hexagonal GaN, point defect Ptᵢ, charge +3, spin 1/2, about C1 symmetry, nucleus: Ga with 4 N at 1.93 to 1.98 Å, 4.32 Å from the atom with the most spin
functional: HSE06
remark: this charge is never the stable one; the isotropic part lacks core polarization
isotropic hyperfine parameter a(⁶⁹Ga): 85.7 MHz
dipolar hyperfine coupling T(⁶⁹Ga) (A∥ = A_iso + 2T): 15.4 MHz